crystal	space group	system	functional	remark	surface formation energy [J/m²]
(100) Zn3Te2S surface	P21, #4	-	DFT-r2SCAN	-	0.30
(001) Hf3Zr3Cu2Au surface	I4mm, #107	-	DFT-r2SCAN	-	1.45
(023) MnV5Cl12 surface	C2/m, #12	-	r²SCAN+U+rVV10	-	0.46
CaHf3B8	P6/mmm	(0001) surface	DFT-r2SCAN	-	1.78
(02-21) lithium tantalate surface	R-3c, #167	-	DFT-r2SCAN	-	1.29
(0001) Li17Mg5Pd7Ge7Te4 surface	R3m, #160	-	r²SCAN+rVV10	-	0.37
(611) Mg4HgCd2ZnSb16 surface	I222, #23	-	r²SCAN+rVV10	may be polar	0.52
Pt2Si	Fm-3m	(331) surface	DFT-r2SCAN	-	1.42
(110) Pt3Bi2S2 surface	I213, #199	-	DFT-r2SCAN	-	0.62
In3GaN4	Pmn21	(110) surface	r²SCAN+rVV10	-	1.80
(10-2) CaCo2O4 surface	P2/m, #10	spin polarisation off	r²SCAN+rVV10	-	1.88
(0001) La3MgSb5 surface	P63/mcm, #193	-	DFT-r2SCAN	-	0.53
(110) KNbO2F2 surface	Pbcm, #57	-	DFT-r2SCAN	-	0.43
(10-11) Zn(OH)2·H2O surface	R3, #146	-	DFT-r2SCAN	-	0.28
(211) Zr6In2N surface	Fm-3m, #225	-	DFT-r2SCAN	-	1.72
(101) CaNi2O4 surface	P21/m, #11	-	DFT-r2SCAN	-	0.95